Formula	Case	Method	Remark	Thermochemical onset at 0 K [eV]
Br⁻ + RuClBr⁺ ion-pair channel of gas-phase RuClBr2 under electron impact	-	ωB97M-V//ωB97X-D3(BJ)	not checked against measurements	8.11
the gas-phase dissociative ionization e⁻ + AlCl(SH) → Al(SH) + Cl⁺ + 2 e⁻	-	PBE0-D3(BJ)//ωB97X-D3(BJ)	not checked against measurements	16.39
H⁻ production by DEA to gas-phase SiH2BrI with SiHBrI as the neutral fragment	-	PBE0-D3(BJ)//ωB97X-D3(BJ)	not checked against measurements	2.94
F⁻ production by DEA to gas-phase NbF3 with NbF2 as the neutral fragment	-	r²SCAN-D4//ωB97X-D3(BJ)	not checked against measurements; a ground state's spin is unsure	2.46
the gas-phase ion-pair formation e⁻ + Hacnac → CH3NHC(CH)CH3⁺ (rearranged) + CH3CO⁻ + e⁻	parent molecule: 4-methylamino-3-penten-2-one	CCSD(T)//ωB97X-D3(BJ)	not checked against measurements	8.82
gas-phase DEA channel AlCl2(SH) + e⁻ → AlCl2⁻ + SH	-	r²SCAN-D4//ωB97X-D3(BJ)	not checked against measurements	1.76
gas-phase dissociative ionization e⁻ + TeH(iPr) → TeH⁺ + iPr + 2 e⁻	-	r²SCAN-D4//ωB97X-D3(BJ)	not checked against measurements	10.88
the gas-phase dissociative electron attachment e⁻ + RhCp2 → RhCp + Cp⁻	-	ωB97M-V//ωB97X-D3(BJ)	not checked against measurements	1.90
gas-phase dissociative electron attachment e⁻ + InH2(OMe) → InH2 + OCH3⁻	-	r²SCAN-D4//ωB97X-D3(BJ)	not checked against measurements	1.73
gas-phase DEA channel CoH(CO)4 + e⁻ → CoH(CO)3⁻ + CO	-	r²SCAN-D4//ωB97X-D3(BJ)	not checked against measurements; the double hybrid and the other functionals disagree	-0.27
gas-phase dissociative ionization e⁻ + GaMe2(iBu) → GaMe2⁺ + iBu + 2 e⁻	-	r²SCAN-D4//ωB97X-D3(BJ)	not checked against measurements	8.84
gas-phase ion-pair formation e⁻ + SnMe(CF3) → SnMe⁺ + CF3⁻ + e⁻	-	PBE0-D3(BJ)//ωB97X-D3(BJ)	not checked against measurements	7.61
dissociative electron ionisation of isolated RhI(CO)2 (products: RhI(CO), CO⁺, 2 e⁻)	-	B2GP-PLYP-D3(BJ)//ωB97X-D3(BJ)	not checked against measurements; a ground state's spin is unsure	16.23
the gas-phase dissociative electron attachment e⁻ + AsH(NMe2) → As(NMe2)⁻ + H	-	B2GP-PLYP-D3(BJ)//ωB97X-D3(BJ)	not checked against measurements	2.07
gas-phase dissociative ionization e⁻ + V(O)Me2 → VMe2 + O⁺ + 2 e⁻	-	r²SCAN-D4//ωB97X-D3(BJ)	not checked against measurements	20.56
GaH2⁻ + Cl dissociation channel of electron attachment to an isolated GaH2Cl molecule	-	CCSD(T)//ωB97X-D3(BJ)	not checked against measurements	3.37
the gas-phase dissociative electron attachment e⁻ + Mo(NtBu) → Mo⁻ + NtBu	-	ωB97M-V//ωB97X-D3(BJ)	not checked against measurements; a ground state's spin is unsure	2.72
the gas-phase dissociative electron attachment e⁻ + HfCl2(OMe)2 → HfCl2(OMe)⁻ + OCH3	-	PBE0-D3(BJ)//ωB97X-D3(BJ)	not checked against measurements	4.22
electron-induced loss of a singly charged fluorine cation from gas-phase CH2FO leaving neutral HCHO and 2 free electrons	parent molecule: fluoromethoxy radical	B2GP-PLYP-D3(BJ)//ωB97X-D3(BJ)	not checked against measurements	19.13
gas-phase dissociative ionization e⁻ + AcOMe → CH3C(O)OCH2⁺ + H + 2 e⁻	parent molecule: methyl acetate	PBE0-D3(BJ)//ωB97X-D3(BJ)	-	11.39
Cl⁻ + NiCl(C2H4)⁺ ion-pair channel of gas-phase NiCl2(C2H4) under electron impact	-	B2GP-PLYP-D3(BJ)//ωB97X-D3(BJ)	not checked against measurements	7.76
OH⁻ formation from SnH2(OH)2 by gas-phase DEA with loss of neutral SnH2(OH)	-	PBE0-D3(BJ)//ωB97X-D3(BJ)	not checked against measurements	2.22
gas-phase dissociative ionization e⁻ + GaMe(Me-amd) → Ga(Me-amd)⁺ + CH3 + 2 e⁻	Me-amd: N,N'-dimethylacetamidinato	PBE0-D3(BJ)//ωB97X-D3(BJ)	not checked against measurements	8.52
gas-phase ion-pair formation e⁻ + Zr(allyl)Cl3 → Zr(allyl)Cl2⁺ + Cl⁻ + e⁻	-	B2GP-PLYP-D3(BJ)//ωB97X-D3(BJ)	not checked against measurements	7.85
gas-phase dissociative ionization e⁻ + MeOH → CH2OH⁺ + H + 2 e⁻	parent molecule: methanol	r²SCAN-D4//ωB97X-D3(BJ)	-	11.59
gas-phase dissociative electron attachment e⁻ + ZrCpBr3 → ZrBr3 + Cp⁻	-	r²SCAN-D4//ωB97X-D3(BJ)	not checked against measurements	2.36
the gas-phase dissociative electron attachment e⁻ + CoCl2(OH) → CoCl2⁻ + OH	-	B2GP-PLYP-D3(BJ)//ωB97X-D3(BJ)	not checked against measurements; spin-contaminated	-0.94
the gas-phase dissociative electron attachment e⁻ + Ti(tBu)Cl3 → TiCl3⁻ + tBu	-	ωB97M-V//ωB97X-D3(BJ)	not checked against measurements	-0.34
gas-phase dissociative electron attachment e⁻ + SnHEt2 → SnEt2 + H⁻	-	ωB97M-V//ωB97X-D3(BJ)	not checked against measurements	1.23
electron-induced loss of a singly charged hydrogen cation from gas-phase Al(O)H leaving neutral AlO and 2 free electrons	-	PBE0-D3(BJ)//ωB97X-D3(BJ)	not checked against measurements	16.55
gas-phase ion-pair formation e⁻ + GaMe(NCO) → GaMe⁺ + NCO⁻ + e⁻	-	PBE0-D3(BJ)//ωB97X-D3(BJ)	not checked against measurements	7.26
gas-phase dissociative electron attachment e⁻ + As(vinyl)2 → As(vinyl)⁻ + C2H3	-	PBE0-D3(BJ)//ωB97X-D3(BJ)	not checked against measurements	2.04